Calculated properties

crystal & case & theory & remark & result \\
\hline
low-density amorphous InGaZnO$_4$ (5.53 g/cm³) & O atom (bonded to 1 In and 2 Ga; to 2 In and 2 Ga without the defect; 3.68 Å from the defect) at an O vacancy (charge 0; the missing O was bonded to 2 In and 1 Zn; nearest metals In at 1.6 Å, In at 1.9 Å, Zn at 3.4 Å, Zn at 3.4 Å and Zn at 3.5 Å) & r²SCAN & such values missed their lab check; a learned potential made the glass & C_Q(¹⁷O) 2.84 MHz; quadrupolar asymmetry parameter η$_Q$ 0.61 \\
amorphous In-Ga-Zn oxide (In:Ga:Zn = 2:1:2) & O atom (bonded to 2 In and 2 Zn; 3.71 Å from the defect) at interstitial H (charge +1; as a hydroxyl; nearest metals Ga at 2.3 Å, Ga at 2.5 Å, Zn at 2.7 Å, Ga at 3.3 Å and In at 3.3 Å) & HSE06 on r2SCAN geometries & such values missed their lab check; a learned potential made the glass; includes a lasting rearrangement of the glass & C_Q(¹⁷O) -1.90 MHz \\
a-InGaZnO (In:Ga:Zn = 4:1:1) & O atom (bonded to 3 In and 1 Zn; 3.40 Å from the defect) at an O vacancy holding one H (charge -1; as H on metal; the missing O was bonded to 2 In and 1 Ga; nearest metals In at 1.7 Å, In at 1.8 Å, In at 2.1 Å, In at 3.0 Å and In at 3.6 Å) & r²SCAN & such values missed their lab check; a learned potential made the glass; it may ionize in a larger cell; metals trap two of the electrons, and in HSE06 such forms are almost never as stable as charge +1 & C_Q(¹⁷O) 1.16 MHz; quadrupolar asymmetry parameter η$_Q$ 0.48 \\
amorphous Ga2O3 & O atom (bonded to 3 Ga; 3.12 Å from the defect) at interstitial H (charge +1; as a hydroxyl; nearest metals Ga at 2.4 Å, Ga at 2.5 Å, Ga at 2.8 Å, Ga at 3.3 Å and Ga at 3.3 Å) & r²SCAN & such values missed their lab check; a learned potential made the glass; includes a lasting rearrangement of the glass & C_Q(¹⁷O) 5.48 MHz; quadrupolar asymmetry parameter η$_Q$ 0.06 \\
a-InGaZnO (In:Ga:Zn = 5:1:6) & O atom (bonded to 4 In and 1 Zn at 2.05 to 2.63 Å), defect-free, quenched sample 3 & r2SCAN with semicore states & such values missed their lab check; a learned potential made the glass & C_Q(¹⁷O) 1.15 MHz \\
a-InGaZnO (In:Ga:Zn = 10:1:1) & O atom (bonded to 2 In and 1 Ga at 1.87 to 2.21 Å), defect-free, quenched sample 4 & r2SCAN with semicore states & such values missed their lab check; a learned potential made the glass & C_Q(¹⁷O) 6.00 MHz \\
a-InGaZnO (In:Ga:Zn = 3:1:2) & O atom (bonded to 4 In at 2.08 to 2.28 Å), defect-free, quenched sample 5 & r²SCAN & such values missed their lab check; a learned potential made the glass & C_Q(¹⁷O) 2.82 MHz; quadrupolar asymmetry parameter η$_Q$ 0.46 \\
a-InGaZnO (In:Ga:Zn = 1:3:2) & O atom (bonded to 1 In and 2 Ga; 3.21 Å from the defect) at interstitial H (charge -1; as a hydroxyl; nearest metals Zn at 2.4 Å, Zn at 2.5 Å, Ga at 2.5 Å, Zn at 2.8 Å and In at 3.1 Å) & HSE06 on r2SCAN geometries & such values missed their lab check; a learned potential made the glass; metals trap two of the electrons, and in HSE06 such forms are almost never as stable as charge +1; includes a lasting rearrangement of the glass & C_Q(¹⁷O) 3.64 MHz \\
amorphous indium-gallium oxide (1:1 In:Ga) & O atom (of a hydroxyl; neighbours Ga at 1.95 Å (which has 5 O), In at 2.09 Å (6 O), In at 2.49 Å (6 O); H at 0.971 Å; 0.97 Å from the defect) at interstitial H (charge +1; as a hydroxyl; nearest metals Ga at 2.5 Å, Ga at 2.6 Å, In at 2.7 Å, In at 3.0 Å and In at 3.0 Å) & HSE06 on r2SCAN geometries & such values missed their lab check; a learned potential made the glass & C_Q(¹⁷O) -6.73 MHz; quadrupolar asymmetry parameter η$_Q$ 0.67 \\
a-InGaZnO (In:Ga:Zn = 2:1:1) & O atom (bonded to 3 In and 1 Zn; 2.69 Å from the defect) at an O vacancy holding two H (charge +2; as one H on metal and a hydroxyl; the missing O was bonded to 3 In and 1 Zn; nearest metals Zn at 1.8 Å, In at 2.1 Å, In at 2.4 Å, In at 2.4 Å and Ga at 3.8 Å) & r²SCAN & such values missed their lab check; a learned potential made the glass & C_Q(¹⁷O) 2.76 MHz; quadrupolar asymmetry parameter η$_Q$ 0.35 \\
glassy In$_2$O$_3$ & O atom (bonded to 3 In; 2.84 Å from the defect) at interstitial H (charge +1; as a hydroxyl; nearest metals In at 2.6 Å, In at 2.6 Å, In at 2.8 Å, In at 2.8 Å and In at 3.5 Å) & LAK on r2SCAN geometries & such values missed their lab check; a learned potential made the glass & C_Q(¹⁷O) 3.65 MHz \\
amorphous In-Zn oxide (In:Zn = 1:5) & O atom (bonded to 1 In and 3 Zn at 1.96 to 2.13 Å) (the higher in coupling of 2 such), defect-free, quenched sample 2 & LAK on r2SCAN geometries & such values missed their lab check; a learned potential made the glass & C_Q(¹⁷O) 1.74 MHz \\
a-InGaZnO (In:Ga:Zn = 4:2:3) & O atom (bonded to 3 In; 4.00 Å from the defect) at interstitial H (charge -1; as a hydroxyl; nearest metals Zn at 2.5 Å, Zn at 2.5 Å, In at 2.6 Å, In at 2.9 Å and In at 3.0 Å) & LAK on r2SCAN geometries & such values missed their lab check; a learned potential made the glass; it may ionize in a larger cell; metals trap two of the electrons, and in HSE06 such forms are almost never as stable as charge +1 & C_Q(¹⁷O) 4.81 MHz \\
a-InGaZnO (In:Ga:Zn = 3:1:1) & O atom (bonded to 3 In; 2.75 Å from the defect) at interstitial H (charge -1; as H on metal; nearest metals In at 1.8 Å, In at 2.2 Å, Ga at 2.6 Å, In at 2.8 Å and In at 3.4 Å) & HSE06 on r2SCAN geometries & such values missed their lab check; a learned potential made the glass; usually not the lowest form at this charge; includes a lasting rearrangement of the glass & C_Q(¹⁷O) -2.52 MHz \\
amorphous indium-zinc oxide (1:1 In:Zn) & O atom (bonded to 3 In and 1 Zn; 3.89 Å from the defect) at interstitial H (charge -1; as H on metal; nearest metals In at 1.8 Å, Zn at 1.9 Å, In at 2.5 Å, In at 2.8 Å and Zn at 2.8 Å) & HSE06 on r2SCAN geometries & such values missed their lab check; a learned potential made the glass; usually not the lowest form at this charge & C_Q(¹⁷O) -1.76 MHz \\
a-InGaZnO (In:Ga:Zn = 1:1:4) & O atom (bonded to 1 In, 1 Ga and 2 Zn at 1.93 to 2.22 Å), defect-free, quenched sample 3 & LAK on r2SCAN geometries & such values missed their lab check; a learned potential made the glass & C_Q(¹⁷O) -3.10 MHz \\